Relaxed structures from a DFT study of P substituting for Ni at the coincidence interface of NiAl(110) with N-terminated wurtzite AlN(000-1)

They can include metastable forms and reference structures, such as a clean host or a free molecule. Learned potentials proposed many of the starting structures, and made any amorphous part.

A periodic cell (Al98N44Ni53P), relaxed in r2SCAN with the first 38 atoms held:
196
Lattice="0 8.0993 0 -11.4542 0 0 0.2327 -0.3445 24.4566" pbc="T T T"
N -10.831 3.317 20.547
N -6.683 7.758 20.545
N -9.78 0.406 20.621
N -1.451 1.138 20.65
N -4.585 1.871 20.622
N -7.696 2.583 20.568
N -2.509 4.079 20.589
N -5.62 4.825 20.615
N -8.712 5.543 20.612
N -0.382 6.274 20.596
N -3.549 7.023 20.559
Al -2.155 5.847 21.09
Al -3.206 0.655 21.216
Al -6.334 1.389 21.159
Al -9.443 2.183 21.192
Al -1.115 2.923 21.241
Al -10.458 5.036 21.162
Al -5.301 6.611 21.161
Al -0.059 -0.08 21.291
Al -4.247 3.633 21.283
Al -7.349 4.309 21.256
Al -8.4 7.311 21.261
Ni -6.362 7.704 23.45
Ni -9.267 3.592 23.529
Ni -3.523 7.71 23.565
Al -10.706 1.596 23.739
Al -7.821 1.606 23.709
Al -4.938 1.633 23.685
Al -2.098 1.623 23.724
Ni -6.432 3.643 23.675
Ni -0.684 3.629 23.657
Ni -3.584 3.658 23.727
Al -7.819 5.661 23.746
Ni -9.199 7.661 23.707
Ni -0.631 7.693 23.741
Al -10.674 5.668 23.791
Al -4.978 5.652 23.759
Al -2.094 5.662 23.805
Al -10.904 3.977 1.218
Al -8.069 3.977 1.223
Al -8.019 8.035 1.227
Al -5.205 8.047 1.181
Al -2.354 8.042 1.229
Ni -9.472 1.934 1.265
Ni -6.619 1.978 1.262
Ni -3.774 1.983 1.297
Ni -0.903 1.954 1.294
Al -5.206 3.99 1.262
Al -2.331 3.991 1.25
Ni -9.454 6.01 1.315
Ni -6.628 5.998 1.33
Ni -3.79 6.02 1.299
Ni -0.886 6.013 1.296
Al -10.9 8.032 1.265
Ni -9.49 3.998 3.244
Al -10.921 1.97 3.282
Al -8.061 1.967 3.279
Al -5.184 1.971 3.275
Al -2.317 1.972 3.289
Ni -6.618 3.998 3.295
Ni -3.75 3.991 3.308
Ni -0.9 3.989 3.26
Al -10.926 6.015 3.303
Al -8.05 6.022 3.32
Al -5.18 6.024 3.315
Al -2.327 6.019 3.301
Ni -9.485 8.033 3.3
Ni -6.604 8.049 3.255
Ni -0.908 8.045 3.268
Ni -3.759 8.052 3.253
Ni -6.598 1.977 5.242
Al -5.16 -0.052 5.302
Al -10.942 -0.043 5.295
Al -8.043 -0.05 5.283
Al -2.326 -0.044 5.311
Ni -9.531 1.963 5.291
Ni -3.72 1.986 5.28
Ni -0.898 1.985 5.331
Al -10.949 4.003 5.285
Al -8.062 4.006 5.265
Al -5.169 4.009 5.318
Al -2.309 4.007 5.347
Ni -9.528 6.04 5.336
Ni -6.588 6.024 5.341
Ni -3.724 6.024 5.335
Ni -0.912 6.043 5.343
Al -8.078 2.001 7.22
Al -5.127 1.98 7.243
Ni -9.495 4.041 7.202
Ni -9.527 -0.059 7.283
Ni -6.604 -0.058 7.289
Ni -0.876 -0.007 7.316
Ni -6.645 4.017 7.291
Al -8.063 6.048 7.295
Ni -3.702 -0.051 7.367
Al -10.87 2.035 7.442
Al -2.327 1.977 7.384
Ni -3.752 4.024 7.385
Ni -0.903 3.981 7.395
Al -10.934 5.98 7.398
Al -5.175 6.036 7.37
Al -2.296 6.021 7.412
Ni -6.559 1.974 9.072
Al -8.084 0.1 9.206
Al -8.257 4.067 9.227
Al -10.896 -0.054 9.308
Al -5.213 -0.077 9.336
Ni -10.792 3.874 9.342
Al -5.306 4.068 9.347
Al -2.229 -0.104 9.388
Ni -0.888 1.9 9.429
Ni -3.871 1.955 9.441
Al -2.364 3.951 9.402
Ni -6.754 6.11 9.396
Ni -9.464 6.175 9.417
Ni -0.787 5.911 9.508
Ni -3.737 6.019 9.487
P -8.062 2.181 10.634
Ni -3.694 -0.068 11.206
Al -10.38 2.109 11.211
Ni -0.912 3.624 11.23
Ni -0.612 0.07 11.284
Al -5.68 1.914 11.324
Ni -4.013 3.816 11.299
Ni -6.973 4.325 11.267
Al -10.679 5.309 11.282
Al -8.111 6.564 11.312
Al -2.238 5.907 11.406
Al -5.244 6.084 11.351
Al -2.448 1.895 11.527
N -3.169 0.752 13.116
N -6.232 1.436 13.105
N -9.612 2.15 13.074
N -8.366 7.26 13.056
N -0.11 -0.066 13.193
N -1.207 2.895 13.166
N -7.38 4.366 13.214
N -10.505 5.152 13.17
N -5.281 6.552 13.197
N -4.232 3.645 13.274
N -2.17 5.869 13.282
Al -9.81 0.369 13.638
Al -7.764 2.591 13.571
Al -10.896 3.373 13.722
Al -3.541 7.074 13.744
Al -6.635 7.783 13.678
Al -1.403 1.117 13.809
Al -4.546 1.904 13.816
Al -2.52 4.111 13.789
Al -5.641 4.781 13.776
Al -8.741 5.524 13.773
Al -0.426 6.323 13.791
N -7.721 2.576 15.545
N -9.778 0.37 15.57
N -10.843 3.344 15.625
N -8.75 5.54 15.647
N -3.544 7.046 15.65
N -6.67 7.76 15.59
N -1.454 1.131 15.676
N -4.571 1.86 15.682
N -2.496 4.081 15.689
N -5.625 4.803 15.669
N -0.41 6.282 15.68
Al -0.057 -0.057 16.227
Al -6.344 1.416 16.186
Al -9.451 2.131 16.159
Al -1.124 2.895 16.24
Al -4.246 3.631 16.242
Al -7.375 4.329 16.188
Al -10.489 5.092 16.233
Al -2.163 5.844 16.232
Al -5.298 6.571 16.201
Al -8.411 7.305 16.196
Al -3.198 0.686 16.262
N -0.073 -0.026 18.127
N -3.201 0.715 18.147
N -6.333 1.44 18.09
N -9.452 2.16 18.073
N -1.127 2.907 18.126
N -4.256 3.65 18.133
N -7.374 4.37 18.099
N -10.482 5.114 18.125
N -2.162 5.864 18.134
N -5.3 6.594 18.101
N -8.422 7.327 18.095
Al -9.785 0.418 18.712
Al -1.45 1.157 18.738
Al -4.592 1.897 18.708
Al -7.714 2.617 18.669
Al -10.828 3.347 18.666
Al -2.509 4.093 18.696
Al -5.634 4.834 18.702
Al -8.731 5.568 18.7
Al -0.4 6.311 18.692
Al -3.555 7.05 18.672
Al -6.68 7.781 18.658

A periodic cell (Al98N44Ni53P), relaxed in r2SCAN with the first 38 atoms held:
196
Lattice="0 8.0993 0 -11.4542 0 0 0.2327 -0.3445 24.4566" pbc="T T T"
N -10.831 3.317 20.547
N -6.683 7.758 20.545
N -9.78 0.406 20.621
N -1.451 1.138 20.65
N -4.585 1.871 20.622
N -7.696 2.583 20.568
N -2.509 4.079 20.589
N -5.62 4.825 20.615
N -8.712 5.543 20.612
N -0.382 6.274 20.596
N -3.549 7.023 20.559
Al -2.155 5.847 21.09
Al -3.206 0.655 21.216
Al -6.334 1.389 21.159
Al -9.443 2.183 21.192
Al -1.115 2.923 21.241
Al -10.458 5.036 21.162
Al -5.301 6.611 21.161
Al -0.059 -0.08 21.291
Al -4.247 3.633 21.283
Al -7.349 4.309 21.256
Al -8.4 7.311 21.261
Ni -6.362 7.704 23.45
Ni -9.267 3.592 23.529
Ni -3.523 7.71 23.565
Al -10.706 1.596 23.739
Al -7.821 1.606 23.709
Al -4.938 1.633 23.685
Al -2.098 1.623 23.724
Ni -6.432 3.643 23.675
Ni -0.684 3.629 23.657
Ni -3.584 3.658 23.727
Al -7.819 5.661 23.746
Ni -9.199 7.661 23.707
Ni -0.631 7.693 23.741
Al -10.674 5.668 23.791
Al -4.978 5.652 23.759
Al -2.094 5.662 23.805
Al -10.898 3.989 1.216
Al -8.058 3.99 1.222
Al -8.007 8.047 1.219
Al -5.197 8.059 1.179
Al -2.345 8.055 1.229
Ni -9.462 1.949 1.261
Ni -6.6 1.994 1.265
Ni -3.767 1.992 1.295
Ni -0.905 1.967 1.291
Al -5.192 4.004 1.269
Al -2.327 4.003 1.256
Ni -9.446 6.021 1.32
Ni -6.621 6.008 1.323
Ni -3.782 6.036 1.288
Ni -0.876 6.026 1.298
Al -10.89 8.045 1.262
Ni -6.588 -0.021 3.249
Ni -3.749 -0.031 3.241
Ni -9.476 4.017 3.243
Ni -9.458 -0.022 3.286
Ni -0.889 -0.025 3.264
Al -10.912 1.998 3.266
Al -8.026 1.997 3.264
Al -5.15 2.004 3.286
Al -2.326 2.004 3.298
Ni -6.597 4.027 3.298
Ni -3.73 4.04 3.336
Ni -0.884 4.02 3.264
Al -10.9 6.046 3.306
Al -2.302 6.05 3.296
Al -8.038 6.052 3.316
Al -5.172 6.052 3.305
Ni -9.484 2.004 5.234
Ni -6.556 2.029 5.241
Al -10.907 -0.004 5.296
Al -8.007 -0.014 5.29
Al -5.156 -0.001 5.284
Al -2.289 0.001 5.288
Ni -0.89 2.027 5.283
Al -10.908 4.05 5.299
Al -8.056 4.048 5.26
Al -5.141 4.05 5.335
Ni -9.488 6.082 5.348
Ni -6.589 6.053 5.321
Ni -3.704 6.079 5.306
Ni -0.862 6.086 5.337
Ni -3.71 2.023 5.37
Al -2.281 4.052 5.362
Al -8.003 2.022 7.162
Ni -9.478 -0.005 7.292
Ni -6.535 0.02 7.326
Ni -3.693 0.002 7.268
Ni -0.857 0.036 7.334
Al -10.908 2.063 7.268
Ni -9.436 4.048 7.273
Ni -6.659 4.073 7.253
Al -8.018 6.107 7.336
Al -5.158 6.118 7.318
Al -2.298 2.045 7.412
Al -5.129 2.065 7.37
Ni -3.704 4.093 7.429
Ni -0.847 4.054 7.413
Al -10.877 6.036 7.417
Al -2.257 6.093 7.362
Ni -9.39 2.031 9.064
Ni -6.74 2.192 9.192
Al -5.321 4.198 9.207
Al -10.8 0.022 9.35
Al -7.991 0.147 9.284
Al -5.122 0.141 9.338
Al -2.21 0.067 9.348
Ni -3.71 6.251 9.306
Ni -0.693 2.018 9.395
Al -2.299 4.037 9.4
Ni -10.722 4.054 9.39
Al -8.2 4.115 9.422
Ni -9.389 6.225 9.41
Ni -6.611 6.224 9.425
Ni -0.845 6.022 9.472
Ni -4.017 2.291 9.989
Ni -3.596 0.057 11.237
Al -10.256 2.251 11.163
Ni -0.776 3.777 11.202
Ni -6.622 4.311 11.241
Ni -0.645 -0.102 11.281
Al -6.029 1.757 11.307
Al -10.711 5.591 11.27
Al -5.13 6.265 11.349
Al -8.023 6.467 11.307
Al -2.109 1.903 11.423
Al -2.273 6.026 11.384
P -4.386 3.856 11.558
N -9.567 2.143 12.969
N -8.383 7.218 13.039
N -6.34 1.415 13.12
N -1.259 2.859 13.081
N -0.132 -0.067 13.202
N -3.211 0.699 13.196
N -7.403 4.362 13.167
N -10.545 5.156 13.151
N -5.306 6.549 13.24
N -4.27 3.6 13.306
N -2.212 5.829 13.275
Al -9.818 0.354 13.591
Al -7.79 2.61 13.606
Al -10.916 3.357 13.649
Al -6.686 7.749 13.705
Al -1.46 1.082 13.81
Al -4.598 1.812 13.798
Al -2.513 4.085 13.803
Al -5.712 4.81 13.807
Al -8.779 5.505 13.76
Al -0.465 6.314 13.787
Al -3.567 7.046 13.775
N -9.793 0.366 15.537
N -7.75 2.578 15.551
N -10.866 3.321 15.565
N -8.771 5.525 15.635
N -6.696 7.746 15.606
N -1.473 1.118 15.675
N -4.608 1.845 15.667
N -2.518 4.054 15.681
N -5.649 4.787 15.679
N -0.435 6.266 15.675
N -3.562 7.016 15.679
Al -0.072 -0.069 16.214
Al -6.372 1.406 16.196
Al -9.478 2.119 16.156
Al -1.135 2.873 16.238
Al -7.402 4.323 16.208
Al -10.513 5.071 16.213
Al -2.182 5.824 16.244
Al -5.317 6.559 16.219
Al -8.439 7.293 16.195
Al -3.22 0.67 16.257
Al -4.271 3.607 16.251
N -0.083 -0.035 18.116
N -3.213 0.709 18.142
N -6.348 1.435 18.092
N -9.468 2.154 18.064
N -1.133 2.9 18.118
N -4.266 3.64 18.132
N -7.387 4.365 18.104
N -10.494 5.1 18.108
N -2.171 5.851 18.137
N -5.315 6.586 18.109
N -8.44 7.32 18.09
Al -9.799 0.412 18.716
Al -1.46 1.148 18.738
Al -4.603 1.888 18.716
Al -7.728 2.612 18.675
Al -10.839 3.341 18.672
Al -2.517 4.083 18.703
Al -5.644 4.827 18.712
Al -8.746 5.562 18.704
Al -0.408 6.302 18.692
Al -3.564 7.043 18.674
Al -6.696 7.775 18.663

A periodic cell (Al98N44Ni53P), relaxed in r2SCAN with the first 38 atoms held:
196
Lattice="0 8.0993 0 -11.4542 0 0 0.2327 -0.3445 24.4566" pbc="T T T"
N -10.831 3.317 20.547
N -6.683 7.758 20.545
N -9.78 0.406 20.621
N -1.451 1.138 20.65
N -4.585 1.871 20.622
N -7.696 2.583 20.568
N -2.509 4.079 20.589
N -5.62 4.825 20.615
N -8.712 5.543 20.612
N -0.382 6.274 20.596
N -3.549 7.023 20.559
Al -2.155 5.847 21.09
Al -3.206 0.655 21.216
Al -6.334 1.389 21.159
Al -9.443 2.183 21.192
Al -1.115 2.923 21.241
Al -10.458 5.036 21.162
Al -5.301 6.611 21.161
Al -0.059 -0.08 21.291
Al -4.247 3.633 21.283
Al -7.349 4.309 21.256
Al -8.4 7.311 21.261
Ni -6.362 7.704 23.45
Ni -9.267 3.592 23.529
Ni -3.523 7.71 23.565
Al -10.706 1.596 23.739
Al -7.821 1.606 23.709
Al -4.938 1.633 23.685
Al -2.098 1.623 23.724
Ni -6.432 3.643 23.675
Ni -0.684 3.629 23.657
Ni -3.584 3.658 23.727
Al -7.819 5.661 23.746
Ni -9.199 7.661 23.707
Ni -0.631 7.693 23.741
Al -10.674 5.668 23.791
Al -4.978 5.652 23.759
Al -2.094 5.662 23.805
Al -10.921 3.959 1.219
Al -8.083 3.958 1.222
Al -8.034 8.014 1.222
Al -5.218 8.027 1.176
Al -2.366 8.023 1.231
Ni -9.488 1.915 1.262
Ni -0.923 1.938 1.287
Ni -6.63 1.96 1.26
Ni -3.789 1.962 1.288
Al -5.22 3.97 1.263
Al -2.346 3.973 1.252
Ni -9.47 5.991 1.32
Ni -6.641 5.977 1.331
Ni -3.802 5.999 1.298
Ni -0.901 5.996 1.294
Al -10.919 8.011 1.27
Ni -9.519 3.941 3.245
Ni -6.626 7.996 3.24
Ni -3.789 7.993 3.244
Al -10.959 1.917 3.272
Al -8.076 1.916 3.263
Al -5.203 1.921 3.265
Al -2.36 1.919 3.286
Ni -6.641 3.948 3.301
Ni -3.779 3.945 3.316
Ni -0.932 3.938 3.255
Al -10.955 5.964 3.306
Al -8.078 5.966 3.319
Al -5.208 5.968 3.315
Al -2.353 5.968 3.31
Ni -9.51 7.99 3.29
Ni -0.945 7.99 3.285
Ni -9.545 1.881 5.237
Ni -6.613 1.897 5.226
Ni -3.79 1.906 5.293
Ni -0.973 1.898 5.304
Al -10.976 3.925 5.282
Al -8.103 3.924 5.278
Al -5.209 3.923 5.343
Al -2.365 3.928 5.346
Ni -6.635 5.918 5.331
Ni -3.783 5.939 5.337
Ni -9.555 5.95 5.332
Al -10.986 7.97 5.297
Al -8.076 7.959 5.272
Al -5.211 7.965 5.296
Al -2.376 7.969 5.331
Ni -0.95 5.952 5.362
Al -8.061 1.88 7.151
Al -10.98 1.917 7.255
Al -5.25 1.892 7.311
Ni -9.529 3.899 7.267
Ni -6.702 3.93 7.331
Al -8.124 5.938 7.309
Ni -6.651 7.916 7.287
Ni -9.567 7.95 7.272
Al -2.423 1.875 7.354
Ni -3.806 3.915 7.447
Ni -0.954 3.906 7.36
Al -10.957 5.88 7.383
Al -5.226 5.928 7.377
Al -2.364 5.928 7.395
Ni -3.821 7.957 7.358
Ni -0.926 7.969 7.397
Ni -9.45 1.846 9.03
Al -8.116 -0.041 9.219
Ni -0.895 1.848 9.191
Ni -6.8 1.981 9.214
Al -5.344 7.966 9.333
Ni -3.976 1.863 9.43
Ni -10.873 3.776 9.395
Al -8.292 3.927 9.375
Al -5.367 3.955 9.38
Ni -0.853 5.832 9.413
Ni -9.529 6.024 9.402
Ni -6.797 6.004 9.369
Al -10.9 7.929 9.413
Al -2.325 7.925 9.374
Al -2.303 3.806 9.474
Ni -3.745 5.89 9.464
Al -9.904 2.296 11.232
Ni -3.865 7.909 11.156
Al -5.766 1.904 11.286
Ni -4.003 3.783 11.308
Ni -6.92 4.297 11.284
Al -10.765 5.138 11.254
Al -2.296 5.779 11.341
Al -5.272 5.995 11.312
Al -8.153 6.455 11.289
P -0.318 0.694 11.438
Al -2.678 1.738 11.425
Ni -0.778 3.03 11.387
N -8.336 7.267 13.022
N -3.141 0.779 13.112
N -6.22 1.463 13.089
N -9.403 2.196 13.072
N -10.467 5.195 13.144
N -0.067 0.062 13.162
N -7.325 4.397 13.222
N -2.107 5.911 13.203
N -5.236 6.584 13.151
N -4.175 3.686 13.295
N -1.091 2.982 13.351
Al -9.697 0.421 13.637
Al -6.603 7.796 13.644
Al -7.648 2.638 13.651
Al -10.79 3.407 13.742
Al -0.384 6.368 13.748
Al -3.496 7.098 13.714
Al -1.425 1.226 13.844
Al -4.52 1.941 13.791
Al -2.458 4.155 13.799
Al -5.583 4.82 13.778
Al -8.7 5.551 13.77
N -9.74 0.404 15.555
N -7.663 2.605 15.585
N -10.764 3.368 15.643
N -8.714 5.569 15.64
N -0.372 6.327 15.637
N -3.507 7.068 15.622
N -6.635 7.783 15.568
N -1.423 1.151 15.696
N -4.537 1.884 15.666
N -2.46 4.126 15.698
N -5.59 4.835 15.666
Al -0.022 -0.025 16.233
Al -6.296 1.43 16.197
Al -9.398 2.158 16.186
Al -1.078 2.93 16.225
Al -4.21 3.656 16.237
Al -7.334 4.364 16.203
Al -10.451 5.125 16.23
Al -2.127 5.881 16.233
Al -5.261 6.598 16.194
Al -8.371 7.329 16.194
Al -3.172 0.707 16.261
N -0.049 -0.012 18.124
N -3.183 0.728 18.144
N -6.308 1.449 18.094
N -9.427 2.171 18.084
N -1.104 2.924 18.116
N -4.236 3.663 18.128
N -7.353 4.389 18.104
N -10.465 5.135 18.12
N -2.138 5.886 18.13
N -5.277 6.611 18.093
N -8.4 7.342 18.088
Al -9.764 0.429 18.721
Al -1.433 1.174 18.736
Al -4.571 1.911 18.715
Al -7.69 2.631 18.675
Al -10.81 3.362 18.667
Al -2.489 4.108 18.692
Al -5.613 4.848 18.705
Al -8.714 5.583 18.705
Al -0.382 6.328 18.701
Al -3.536 7.065 18.676
Al -6.66 7.792 18.663

A slab (Al98N44Ni53P, net moment 6.8 μB), relaxed in r2SCAN with the first 38 atoms held:
196
Lattice="0 8.0993 0 -11.4542 0 0 0 0 35.66" pbc="T T F"
N -9.78 0.406 13.835
N -4.585 1.871 13.835
N -7.696 2.583 13.781
N -10.831 3.317 13.76
N -2.509 4.079 13.802
N -5.62 4.825 13.829
N -8.712 5.543 13.826
N -0.382 6.274 13.809
N -3.549 7.023 13.772
N -6.683 7.758 13.758
N -1.451 1.138 13.863
Al -2.155 5.847 14.304
Al -3.206 0.655 14.429
Al -6.334 1.389 14.372
Al -9.443 2.183 14.405
Al -10.458 5.036 14.375
Al -5.301 6.611 14.374
Al -1.115 2.923 14.454
Al -4.247 3.633 14.496
Al -7.349 4.309 14.469
Al -8.4 7.311 14.474
Al -0.059 8.02 14.504
Ni -9.267 3.592 16.743
Ni -6.362 7.704 16.664
Ni -3.523 7.71 16.779
Al -7.821 1.606 16.923
Al -4.938 1.633 16.898
Al -2.098 1.623 16.938
Ni -6.432 3.643 16.889
Ni -0.684 3.629 16.87
Ni -3.584 3.658 16.941
Ni -9.199 7.661 16.92
Al -10.706 1.596 16.952
Al -10.674 5.668 17.004
Al -7.819 5.661 16.959
Al -4.978 5.652 16.973
Al -2.094 5.662 17.019
Ni -0.631 7.693 16.954
N -6.326 1.444 6.546
N -4.243 3.665 6.541
N -10.491 5.133 6.515
N -0.078 8.073 6.5
N -3.202 0.723 6.624
N -9.449 2.194 6.629
N -1.124 2.918 6.631
N -7.367 4.394 6.619
N -2.156 5.873 6.639
N -5.283 6.606 6.552
N -8.406 7.347 6.626
Al -9.849 0.407 6.948
Al -1.403 1.105 6.947
Al -4.621 1.936 6.921
Al -5.57 4.859 6.919
Al -0.35 6.331 6.904
Al -6.606 7.796 6.928
Al -7.655 2.588 6.962
Al -10.818 3.434 6.965
Al -2.547 4.088 6.974
Al -8.801 5.559 6.952
Al -3.589 7.039 6.976
N -9.772 0.4 8.892
N -1.465 1.147 8.892
N -4.56 1.859 8.895
N -7.714 2.622 8.901
N -10.828 3.327 8.91
N -2.482 4.087 8.912
N -5.63 4.804 8.892
N -8.729 5.556 8.896
N -0.418 6.29 8.902
N -3.518 7.028 8.92
N -6.675 7.759 8.903
Al -3.197 0.696 9.441
Al -6.317 1.422 9.38
Al -9.447 2.153 9.433
Al -1.122 2.892 9.439
Al -4.247 3.627 9.395
Al -7.361 4.376 9.434
Al -10.489 5.109 9.389
Al -2.142 5.844 9.442
Al -5.292 6.57 9.38
Al -8.406 7.315 9.431
Al -0.08 8.052 9.394
N -6.322 1.446 11.326
N -9.449 2.172 11.346
N -4.25 3.654 11.337
N -10.48 5.123 11.338
N -5.29 6.594 11.326
N -8.425 7.333 11.349
N -0.082 8.081 11.344
N -3.198 0.718 11.366
N -1.13 2.911 11.353
N -7.366 4.388 11.355
N -2.156 5.861 11.37
Al -6.671 7.783 11.837
Al -9.792 0.42 11.903
Al -1.453 1.159 11.92
Al -4.585 1.901 11.886
Al -7.701 2.623 11.862
Al -10.831 3.36 11.855
Al -2.51 4.093 11.882
Al -5.62 4.839 11.889
Al -8.735 5.574 11.894
Al -0.396 6.316 11.872
Al -3.549 7.052 11.851
Ni -9.242 1.586 18.947
Ni -6.39 1.627 18.948
Al -10.671 3.626 18.887
Al -7.839 3.626 18.887
Al -4.978 3.638 18.929
Al -2.1 3.639 18.923
Al -10.668 7.684 18.945
Al -7.792 7.687 18.899
Al -4.976 7.698 18.856
Al -2.12 7.694 18.913
Ni -3.545 1.629 18.985
Ni -0.67 1.606 18.981
Ni -6.402 5.649 19.003
Ni -9.223 5.661 18.989
Ni -3.56 5.671 18.973
Ni -0.652 5.665 18.972
Ni -9.251 3.636 20.91
Ni -0.658 3.635 20.919
Ni -6.387 7.69 20.933
Ni -3.543 7.691 20.939
Al -10.68 1.609 20.974
Al -7.833 1.606 20.968
Al -4.966 1.611 20.967
Al -2.092 1.613 20.986
Ni -6.401 3.632 20.959
Ni -3.535 3.64 20.971
Al -10.681 5.661 20.978
Al -7.823 5.663 20.995
Al -4.968 5.666 20.986
Al -2.098 5.666 20.975
Ni -9.243 7.681 20.993
Ni -0.667 7.69 20.969
Ni -9.276 1.591 23.016
Ni -6.394 1.619 22.958
Ni -3.532 1.616 22.989
Ni -0.639 1.603 23.027
Al -10.689 3.634 22.951
Al -7.831 3.628 22.952
Al -4.974 3.636 22.993
Al -2.082 3.637 22.972
Ni -6.392 5.647 23.011
Ni -9.264 5.672 23.026
Ni -3.536 5.661 22.99
Ni -0.656 5.677 22.993
Al -10.681 7.687 23.01
Al -7.809 7.688 23.003
Al -4.979 7.685 22.996
Al -2.102 7.69 22.996
Ni -9.231 3.659 24.902
Al -7.836 1.6 24.994
Al -4.974 1.607 24.989
Al -2.087 1.602 25
Ni -6.46 3.624 25.032
Ni -3.529 3.634 24.985
Ni -0.657 3.629 24.967
Al -7.818 5.667 25.007
Al -4.986 5.657 25.026
Al -2.096 5.672 24.983
Ni -3.568 7.681 25.021
Ni -0.61 7.716 25.031
Al -10.681 5.627 25.064
Ni -9.246 7.677 25.053
Ni -6.427 7.695 25.09
Al -10.625 1.677 25.164
Al -2.08 3.625 26.95
Ni -10.628 3.724 26.943
Ni -6.371 1.625 26.986
Ni -3.537 1.575 26.989
Al -8.065 3.527 27.03
Al -4.949 3.636 26.975
Ni -3.528 5.651 26.999
Ni -0.715 5.683 26.994
Ni -9.162 5.775 27.032
Al -2.115 7.671 26.981
Ni -0.685 1.58 27.077
Ni -6.475 5.604 27.056
Al -5.013 7.638 27.117
Al -10.677 7.67 27.085
Al -7.824 7.77 27.162
Al -10.257 2.053 28.51
P -7.814 1.743 28.794
Ni -0.783 3.535 28.849
Ni -6.329 3.513 28.881
Ni -3.503 3.575 28.9
Al -10.675 5.394 28.916
Ni -3.483 7.617 28.934
Ni -0.778 7.602 28.88
Al -4.881 1.544 29.08
Al -7.908 5.362 29.054
Al -4.942 5.577 29.067
Al -2.11 1.538 29.163
Al -2.084 5.588 29.155
